Formula, Space group, Functional, Result
Cr₂LaO₈Tl, P4/nnc, r2SCAN shifted to the HSE06 gap, n(0) 2.18; clamped-ion dielectric permittivity ε(∞) 4.75; optical constant n at 589 nm 2.28; optical anisotropy Δn in the long-wavelength limit 0.011; birefringence (λ = 589 nm) 0.014; reciprocal dispersive power 15
CsNbS4, C2/c, r2SCAN+rVV10 shifted to the HSE06 gap, n(0) 2.33; clamped-ion dielectric permittivity ε(∞) 5.43; optical constant n at 589 nm 2.68; optical anisotropy Δn in the long-wavelength limit 0.295; birefringence (λ = 589 nm) 0.787; absorption threshold for vertical transitions at α = 1 μm⁻¹ 1.75 eV